Sr5Pd2In [I4/mcm] was studied in r²SCAN, where its calculated energy gap equals 0.00 eV.
C14 Laves phase ErOs2 was studied in r²SCAN (remark: 4f levels left out), where its calculated energy gap equals 0.00 eV.
Within r²SCAN, Ag3 Cl6 Sc1 [#148] is found to have a calculated energy gap of 3.09 eV.
Within HSE, C12A7 electride (C12A7:e-) is found to have a calculated energy gap of 0.00 eV.
Within HSE, Mn1 Rh2 Te4 [#227] is found to have a calculated energy gap of 0.69 eV.
Within r²SCAN, WRh8 [I4/mmm] is found to have a calculated energy gap of 0.00 eV.
Within r²SCAN, Fe4 Sc1 Y1 [#216] is found to have a calculated energy gap of 0.00 eV.
K1 O6 Ti2 Y1 [#15] was studied in HSE, where its calculated energy gap equals 5.72 eV.
Al1 F6 Rb2 Tl1 [#225] was studied in HSE, where its calculated energy gap equals 6.49 eV.
Within HSE, Br6 Li2 Zr1 [#162] is found to have a calculated energy gap of 3.80 eV.
Within r²SCAN, ordered LaMg0.5Zn2.5 [#63] is found to have a calculated energy gap of 0.00 eV.
Within r2SCAN+rVV10, Bi2 Na3 Se6 Tl1 [#12] is found to have a calculated energy gap of 0.66 eV.
Within HSE, F4 Li1 Ni1 [#12] is found to have a calculated energy gap of 3.37 eV.
Ni5 Rh4 V4 [#87] was studied in r²SCAN, where its calculated energy gap equals 0.00 eV.
Within r²SCAN, Er2 Ge2 Mg1 [#127] (remark: 4f levels left out) is found to have a calculated energy gap of 0.00 eV.
Within HSE, F12 Rb2 Sc1 V3 [#166] is found to have a calculated energy gap of 0.00 eV.
F6 Li1 Mn1 Tl2 [#139] was studied in HSE, where its calculated energy gap equals 3.04 eV.
Within r²SCAN, Hg1 O5 P1 Tl1 [#15] is found to have a calculated energy gap of 1.20 eV.
Within HSE, Cr1 Cu1 Ni1 O4 [#74] is found to have a calculated energy gap of 0.00 eV.
Cl4 Hg1 Sn1 [#15] was studied in HSE, where its calculated energy gap equals 3.41 eV.
Mo1 O8 Pa2 Pb1 [#65] was studied in HSE, where its calculated energy gap equals 2.03 eV.
lithium dititanate (Li2Ti2O5) [#12] was studied in HSE, where its calculated energy gap equals 5.04 eV.
MnSi(BO3)2 [R-3] was studied in HSE, where its calculated energy gap equals 6.29 eV.
K2GaCl4F [P4/mmm] was studied in HSE, where its calculated energy gap equals 4.81 eV.
Within HSE, Ce1 K2 Mg1 Te4 [#10] is found to have a calculated energy gap of 1.31 eV.
Cr1 Si3 Ta4 [#140] was studied in r²SCAN, where its calculated energy gap equals 0.00 eV.
Ag1 F1 Se1 Sn1 [#129] was studied in HSE, where its calculated energy gap equals 1.64 eV.
Within HSE, Li1 Nb1 O6 W1 [#113] is found to have a calculated energy gap of 3.90 eV.
La1 N2 Ta1 [#166] was studied in HSE, where its calculated energy gap equals 0.00 eV.
Ba1 Co2 O14 P4 [#2] was studied in HSE, where its calculated energy gap equals 2.96 eV.
Within HSE, As2 F12 Ni1 [#2] is found to have a calculated energy gap of 6.29 eV.
Within r²SCAN, Br1 La3 N2 [#194] is found to have a calculated energy gap of 0.00 eV.